r2SCAN+rVV10 run on slab model of the orthorhombic Pca21 HfO2 (111) surface (free-standing, 5 cation layers), polar axis [001], O → N on the + face and O → F on the − face, 1 each per 45 Å² (remark: not checked against measurements) finished: cation layer 1 effective coordination number (layers numbered from the +P face) = 5.7, cation layer 2 effective coordination number (layers numbered from the +P face) = 6.8, cation layer 3 effective coordination number (layers numbered from the +P face) = 6.8, cation layer 4 effective coordination number (layers numbered from the +P face) = 6.8, cation layer 5 effective coordination number (layers numbered from the +P face) = 5.9
r2SCAN+rVV10 run on slab model of the orthorhombic Pca21 ZrO2 (101) surface (free-standing, 12 cation layers), polar axis [001], adsorbed species: OH⁻ (positive face) and H⁺ (negative face), 1 each per 37 Å² (remark: not checked against measurements) finished: cation layer 1 effective coordination number (layers numbered from the +P face) = 5.2, cation layer 2 effective coordination number (layers numbered from the +P face) = 6.7, cation layer 3 effective coordination number (layers numbered from the +P face) = 6.8, cation layer 4 effective coordination number (layers numbered from the +P face) = 6.7, cation layer 5 effective coordination number (layers numbered from the +P face) = 6.8, cation layer 6 effective coordination number (layers numbered from the +P face) = 6.8
r2SCAN+rVV10 run on slab model of the orthorhombic Pca21 Hf0.5Zr0.5O2 (011) surface (free-standing, 12 cation layers), polar axis along c, alternating Hf and Zr planes, clean surfaces labeled by the as-cut polarization (remark: not checked against measurements; the film left that phase as it relaxed, and what it became depends on the search) finished: cation layer 1 effective coordination number (layers numbered from the +P face) = 5.6, cation layer 2 effective coordination number (layers numbered from the +P face) = 6.5, cation layer 3 effective coordination number (layers numbered from the +P face) = 6.3, cation layer 4 effective coordination number (layers numbered from the +P face) = 6.4, cation layer 5 effective coordination number (layers numbered from the +P face) = 6.3, cation layer 6 effective coordination number (layers numbered from the +P face) = 6.3